Calculated properties

r2SCAN gives orthorhombic LiHg$_2$S$_2$I in Cmc2$_1$ a density of states effective mass of holes m$_{dh}$ of 0.893 m_0 and an energy separation to the next band at the valence band maximum of 0.15 eV. r2SCAN predicts that ZnAl2Te4 in I-4 has a density of states effective mass of holes m$_{dh}$ of 2.363 m_0, an energy separation to the next band at the valence band maximum of 0.00 eV and an n-type Fermi surface complexity factor N$_v$*K* of 2.8. r2SCAN predicts that rhombohedral AlGeSe in R-3m has a density of states effective mass of holes m$_{dh}$ of 1.62 m_0, an energy separation to the next band at the valence band maximum of 0.00 eV, a smallest separation ΔE$_{min}$ to the next band for near-edge hole states of 0.00 eV and a mean in-plane effective mass of holes m$_h$* of 0.27 m_0. r2SCAN gives Mg2BiI in R-3m a density of states effective mass of holes m$_{dh}$ of 2.05 m_0, an energy separation to the next band at the valence band maximum of 0.00 eV, a smallest separation ΔE$_{min}$ to the next band for near-edge hole states of 0.00 eV and a limited conduction-band density-of-states mass of 1.40 m_0. r2SCAN predicts that rhombohedral Rb$_3$Au$_3$Sb$_2$ in R-3m has a density of states effective mass of holes m$_{dh}$ of 2.604 m_0, an energy separation to the next band at the valence band maximum of 0.42 eV and an n-type Fermi surface complexity factor N$_v$*K* of 1.5. r2SCAN predicts that ScGeTe3 in R-3 has a density of states effective mass of holes m$_{dh}$ of 1.56 m_0, an energy separation to the next band at the valence band maximum of 0.00 eV, a smallest separation ΔE$_{min}$ to the next band for near-edge hole states of 0.00 eV and an n-type Fermi surface complexity factor N$_v$*K* of 9.0. r2SCAN gives orthorhombic YCuS$_2$ in Pnma a density of states effective mass of holes m$_{dh}$ of 1.302 m_0 and an energy separation to the next band at the valence band maximum of 0.09 eV. r2SCAN+rVV10 gives monoclinic NaSbSe$_2$ in C2/c a density of states effective mass of holes m$_{dh}$ of 0.331 m_0, an energy separation to the next band at the valence band maximum of 0.75 eV and a heavier-carrier mean m* of 0.29 m_0. r2SCAN predicts that B4SeS3 in P3m1 has a density of states effective mass of holes m$_{dh}$ of 1.24 m_0, an energy separation to the next band at the valence band maximum of 0.46 eV, a smallest separation ΔE$_{min}$ to the next band for near-edge hole states of 0.40 eV and a limited conduction-band density-of-states mass of 1.15 m_0. r2SCAN gives alpha-GaO(OH) in Pnma a density of states effective mass of holes m$_{dh}$ of 4.25 m_0, an energy separation to the next band at the valence band maximum of 0.01 eV, a smallest separation ΔE$_{min}$ to the next band for near-edge hole states of 0.00 eV and a mean conduction-band effective mass parallel to the layers of 0.33 m_0. r2SCAN predicts that K2NiF4-type Ca$_2$GeO$_4$ in I4/mmm has a density of states effective mass of holes m$_{dh}$ of 3.008 m_0 and an energy separation to the next band at the valence band maximum of 0.25 eV. r2SCAN predicts that LuCuS2 in P3m1 has a density of states effective mass of holes m$_{dh}$ of 1.236 m_0 and an energy separation to the next band at the valence band maximum of 0.00 eV.